Al-Sc compound Al3Sc (Pm-3m), one N atom captured by the Al monovacancy, N with 3 Al and 2 Sc neighbors
functional: DFT-r2SCAN
remark: rough, from a coarse k-mesh
relaxation volume: 4.0 Å3

gas-phase reaction InCl2(OtBu) → InCl2(OH) + Me2C=CH2
functional: CCSD(T)//PBE0-D3(BJ)
remark: not checked against measurements
enthalpy of activation, ΔH‡, at T = 298 K for one step: 236.7 kJ mol⁻¹

AlEt3 adsorbed on bare TiN(100), molecular adsorption, coverage 0.86 nm⁻²
functional: rev-vdW-DF2
remark: the same calculation in r2SCAN+rVV10 missed its lab check; counts from the monomer, though the vapour can be largely dimers
electronic adsorption energy ΔE_ads, exothermic negative: -1.94 eV

gaseous Ir(Me-amd)(C2H4), name: (N,N'-dimethylacetamidinato)(ethylene)iridium
functional: B2GP-PLYP-D3(BJ)//ωB97X-D3(BJ)
remark: not checked against measurements
adiabatic IE: 6.24 eV
adiabatic electron affinity EA_ad: 0.87 eV
vertical photodetachment energy of the anion: 1.71 eV

the aqueous conversion of [BiCl2(H2O)6]⁺ (dodecahedral, singlet) to [BiCl2(H2O)3]⁺ (square pyramidal, singlet), balanced by liquid water
functional: ωB97M-V/SMD//B3LYP-D4 with no outer waters
remark: not checked against measurements
ΔG⦵ at 25 °C: -3.4 kJ mol⁻¹

wurtzite AlN doped with 8.33% Sc on the cation sites, (0001) film, -2% biaxial strain, one Al44Sc4N48 SQS
functional: r2SCAN+rVV10
effective coordination number of Al: 4.0
average length of bonds to Al: 1.876 Å
effective coordination number of Sc: 4.0
average length of bonds to Sc: 2.035 Å
effective coordination number of N: 3.9
average length of bonds to N: 1.884 Å

clean RuAl(110), N atom (bonded to N) of intact adsorbed N2, coverage = 1.00/nm2
functional: PBEsol ΔSCF on r2SCAN+rVV10 geometries
remark: not checked against measurements
N 1s XPS BE shift (ref. N bonded to N in N2 gas, adsorbate-free surface WF added): -6.46 eV

gaseous GaCl2(NSi2H6), name: dichloro(disilylamido)gallium
functional: ωB97M-V//ωB97X-D3(BJ)
N 2p contribution to the orbital from which the electron is removed in vertical ionisation: 64 %
H 1s contribution to the orbital from which the electron is removed in vertical ionisation: 26 %
√⟨r²⟩ of the orbital emptied upon vertical ionization: 1.9 Å

gaseous MoCp(CO)3, name: tricarbonyl(cyclopentadienyl)molybdenum
functional: binary-encounter-Bethe (BEB) theory on Hartree-Fock orbitals with an ωB97M-V threshold
remark: not checked against measurements; its ionization threshold is unsure; Hartree-Fock's electronic state may differ from DFT's
total electron-impact ionization cross section at 50 eV: 20.8 Å²
total electron-impact ionization cross section at 70 eV: 22.6 Å²
total electron-impact ionization cross section at 100 eV: 22.5 Å²
total electron-impact ionization cross section at 200 eV: 18.5 Å²
total electron-impact ionization cross section at 500 eV: 11.2 Å²
total electron-impact ionization cross section at 1000 eV: 6.88 Å²

Re_W in free-standing monolayer 2H-WSe2
functional: DFT-HSE06
charge state with the lowest formation energy at midgap E_F: 1 e
maximum stable defect charge q_max: 1 e
lowest thermodynamically stable charge state: -1 e

amorphous In-Ga-Zn oxide (In:Ga:Zn = 2:1:1), O atom (neighbours Ga at 1.88 Å (which has 4 O), Ga at 2.02 Å (5 O), In at 2.15 Å (6 O), In at 2.40 Å (6 O); 2.6 Å from the defect) at an O vacancy (charge +2; the missing O was bonded to 2 Ga and 1 Zn; nearest metals Zn at 2.0 Å, Ga at 2.2 Å, Ga at 2.3 Å, Ga at 2.5 Å and Ga at 3.3 Å)
functional: HSE06 on r2SCAN geometries
remark: such values missed their lab check; a learned potential made the glass; the sign means little, as η is near 1
nuclear quadrupole coupling constant C_Q of ¹⁷O: 2.69 MHz
asymmetry η_Q of the quadrupole coupling tensor: 0.92

the gas-phase dissociation HfEt(NMe2)3⁻ → HfEt(NMe2)2 + NMe2⁻
functional: ωB97M-V//ωB97X-D3(BJ)
remark: not checked against measurements; the ion is at best metastable
energy change on dissociation at 0 K: 3.10 eV

H at the Σ11 (113)[1-10] symmetric tilt grain boundary in fcc Al, interstitial, 2.52 solute atoms per nm²
functional: PBEsol + Landauer transport
remark: the same calculation in r2SCAN missed its lab check on pure metals' clean boundaries; may not be converged
increase in resistance-area product over the clean boundary: 0.030 fΩ m²
resistance-area product: 0.319 fΩ m²
⟨R⟩, average electron reflection probability: 32.6 %
Landauer conductance divided by cross-sectional area: 1.022 ×10¹⁵ S/m²

interstitial molecular H2 in amorphous In2O3, void-adjacent site average
functional: DFT-HSE06
remark: a learned potential made the glass; not checked against measurements
lowest single-hop migration barrier of H2 in charge state 0: 0.79 eV
minimum ΔE‡ for H2 → M–H + OH in one hop (charge state 0): 0.38 eV

amorphous WO3 with 4.1 OH/nm² (model of the native oxide on W), reaction O-H* + Si(nPr)(OMe)3 → O-Si(nPr)(OMe)2* + MeOH (Si(nPr)(OMe)3 = trimethoxy(propyl)silane), 1.46 nm² supercell
functional: HSE06-D3(BJ)//r2SCAN+rVV10
remark: not checked against measurements; one patch of a glass that a learned potential made
final-state energy with products adsorbed, relative to reactants at infinite separation: -1.58 eV
ΔE_r for non-interacting reactants going to non-interacting products: -0.82 eV
annealed-surface reaction energy, separated reactants to separated products: -0.99 eV
product desorption energy: 0.76 eV

O-covered Mo(110) (0.50 ML, threefold sites, 2×1), intact adsorbed MeSH, coverage = 0.89/nm2
functional: r2SCAN on r2SCAN+rVV10 geometries
remark: at best metastable, as a reacted form is lower
post-adsorption work function φ: 4.31 eV

Pt-In compound PtIn2 (Fm-3m)
functional: DFT-PBEsol
remark: not checked against measurements
resistivity–mean free path product, constant-λ approximation: 9.42 ×10⁻¹⁶ Ω m²

amorphous Si3N4 with 4.3 NH2 and 4.3 NH per nm², Cl atom (bonded to Zr; one of 4 alike) of intact adsorbed ZrCl4, coverage 0.86 per nm²
functional: PBEsol ΔSCF on r2SCAN+rVV10 geometries
remark: not checked against measurements; one small patch, and a learned potential made the glass; the surface is metastable, as it has a lower form
Cl 2p3/2 binding energy minus that of Cl bonded to Zr in gaseous ZrCl4: -3.66 eV

bare W(110), ordered monolayer of the phosphonic acid C8H19O3P (R-PO(OH)2 → RPO3* + H2, R = octyl), 4.72 molecules per nm², 1 per cell
functional: rev-vdW-DF2
remark: this kind of calculation missed its lab check; such tilts were far too large
chain tilt angle from the surface normal: 34 degrees

dissociative electron ionisation of isolated Mo(CO)4(PF3) (products: Mo(CO)4, PF3⁺, 2 e⁻)
functional: PBE0-D3(BJ)//ωB97X-D3(BJ)
remark: not checked against measurements
thermodynamic threshold energy at 0 K: 12.74 eV

aqueous species FeBr(H2O)5²⁺, sextet state, octahedral geometry
functional: B3LYP-D4/C-PCM with no outer waters
d(Fe–Br): 2.383 Å
shortest Fe–O(aqua) bond length: 2.076 Å
greatest iron–oxygen bond length to an aqua ligand: 2.129 Å

amorphous HfOF2 (a-HfOF2), reaction HfCl2* + F* + HCl(g) → HfCl3* + HF(g) at a top Hf atom (originally bonded to 6 F), 1.39 nm² surface cell
functional: RPBE//r2SCAN+rVV10
remark: not checked against measurements; one site of one small amorphous model
reaction energy of the ligand's uptake: 0.58 eV

the aqueous cleavage of the Ge-Ge bond of GeH2(GeH3)-GeH3 (a cluster model of germanium) by water (helped by NH3), 3 further explicit waters, etchant at 1 mol/L, direct path with no adduct
functional: LC-ωPBE-D3(BJ)/SMD//B3LYP-D4
remark: this method missed its lab check; no saddle was found, so a constrained structure stands in for it
Gibbs free energy of TS1 (Ge–O formation, Ge–Ge cleavage and H transfer) relative to the separated reactants at 25 °C: 139.9 kJ mol⁻¹

surface reaction Al(CH3)3Cl* + CoCl* ⟶ Al(CH3)2Cl* + Co(CH3)Cl* on the Al/Co-terminated CoAl(110) slab
functional: RPBE//rev-vdW-DF2
remark: the program warned about an electronic state; the path may rise further; only an estimate, as no saddle converged
energy barrier measured from the isolated adsorbed reactants: 1.07 eV

gas-phase dissociative ionization e⁻ + SiPh(OMe) → SiPh⁺ + OCH3 + 2 e⁻
functional: B2GP-PLYP-D3(BJ)//ωB97X-D3(BJ)
remark: not checked against measurements
thermodynamic threshold energy at 0 K: 11.19 eV

initially bare GaAs(110), after adsorbing 13.3 Cl per nm², 1.35 nm² cell
functional: RPBE//r2SCAN+rVV10
remark: a rebuilt layer, which a real surface needn't reach; r2SCAN+rVV10 missed its lab check on level shifts
surface-modification-induced change in vacuum level relative to the electrostatic potential at the slab center: 1.94 eV

the reaction BHCl* → BH* + Cl* on Co(0001)
functional: RPBE//rev-vdW-DF2
intrinsic activation energy of the surface step, from the adsorbed reactant: 0.64 eV

am-Ga2O3, O atom (bonded to 3 Ga at 1.87 to 1.98 Å), defect-free quenched configuration #4
functional: HSE06 on r2SCAN geometries
remark: such values missed their lab check; a learned potential made the glass
nuclear quadrupole coupling constant C_Q of ¹⁷O: 5.10 MHz

substitutional N on the O site in amorphous In-Ga-O (In:Ga = 1:5), at an O site with original bond lengths of 1.87 and 1.89 Å (Ga–O) and 2.13 Å (In–O), E_F at the CBM, relative to ½N2 and ½O2
functional: HISS
remark: a learned potential made the glass; not checked against measurements, and a related check on crystals missed; one site in one model
formation energy in charge state +1: 6.11 eV
formation energy in charge state -1: 3.09 eV

Ge–O bond rupture in GeH3-OH on reaction with HCl in aqueous medium, associative reaction path, 1 M etchant as a preformed complex, 3 added explicit waters
functional: r2SCAN-D4/SMD//B3LYP-D4
remark: this method missed its lab check; no saddle was found, so a constrained structure stands in for it
ΔG of TS2 vs. separated reactants (Ge–O cleavage, 25 °C): 10.8 kJ mol⁻¹

the gas-phase reaction MoCp2Cl2 → MoCp2Cl + Cl
functional: a collision-limit estimate on CCSD(T)//PBE0-D3(BJ) with Lindemann falloff
remark: not checked against measurements
log10 of an upper bound on the rate constant in s⁻¹ at 300 °C, in 100 Pa of N2: -8.5

amorphous phase of In-Ga-Zn-O with 1:1:2 cation stoichiometry, O atom (bonded to 1 In, 1 Ga and 2 Zn; 3.51 Å from the defect) at interstitial H (charge -1; as a hydroxyl; nearest metals Zn at 2.4 Å, Zn at 2.5 Å, Zn at 2.6 Å, In at 2.8 Å and Zn at 3.1 Å)
functional: DFT-r2SCAN
remark: such values missed their lab check; a learned potential made the glass; it may ionize in a larger cell; metals trap two of the electrons, and in HSE06 such forms are almost never as stable as charge +1
nuclear quadrupole coupling constant C_Q of ¹⁷O: 2.71 MHz
asymmetry η_Q of the quadrupole coupling tensor: 0.47